SiO2 on Si(001) under 1.5% biaxial tension, Si atom (bonded to 1 H at 1.47 Å, 2 O at 1.62 to 1.75 Å and 1 Si at 2.32 Å; bonded to the added H; 0.2 Å into the Si from the interface) at interstitial H (charge +1; 0.4 Å into the amorphous SiO2 from the interface) in a stack; PBEsol ΔSCF on HSE06 geometries (remark: atoms' shifts narrowly missed their lab check; one small model of the interface; includes a wider rearrangement of the stack; the frozen core made Si's shifts 12% too large in test molecules); Si 2p binding energy minus its mean over interior atoms of the silicon without the defect 2.43 eV; initial-state contribution to the Si 2p core-level shift relative to the mean line position inside the defect-free Si 1.39 eV; final-state shift ΔE$_{FS}$(Si 2p) from the mean line inside defect-free Si 1.04 eV
silicon, S at a substitutional site next to Pt at a substitutional site, charge +2, atom: Si with 3 Si at 2.34 to 2.36 Å and 1 S at 2.35 Å, 2.4 Å from the defect; r2SCAN ΔSCF (remark: such values missed their lab check; one k-point can split like atoms by about 0.3 eV; the frozen core may make Si's shifts 10 to 20% too large); Si 2p BE shift vs. pristine crystal 1.41 eV; initial-state contribution to the Si 2p core-level shift relative to the perfect crystal 1.44 eV; final-state contribution to the Si 2p core-level shift relative to the perfect crystal -0.03 eV
4H-SiC(11$\bar{2}$0) surface covered with nitrided SiO$_{2}$, Si atom (bonded to 1 O at 1.63 Å, 2 C at 1.78 to 1.91 Å and 1 N at 1.79 Å; 1.8 Å from the defect's centre; 0.8 Å into the 4H-SiC from the interface) at a C dangling bond (backed by three Si) (charge -1; 0.7 Å into the 4H-SiC from the interface) in a stack; r2SCAN ΔSCF on HSE06 geometries (remark: atoms' shifts narrowly missed their lab check; one small model of the interface; the frozen core made Si's shifts 12% too large in test molecules); ΔE$_{B}$(Si 2p) relative to the mean E$_{B}$ inside the 4H-SiC without the defect -0.17 eV